{"compound": "bare Cu(111) substrate", "system": "ordered monolayer of the carboxylic acid C19H38O2 (R-COOH → RCOO* + ½ H2, R = octadecyl), 5.21 molecules per square nanometre, with 2 in the computational cell", "method": "rev-vdW-DF2", "remark": "not checked against measurements", "ΔE_rxn per molecule (vs uncoated surface + gas, negative if favourable) [eV]": -2.08, "SAM formation energy per area vs the unfunctionalized surface and gas-phase precursor (favorable when negative) [eV/nm²]": -10.8, "work function of the unfunctionalized surface [eV]": 5.07}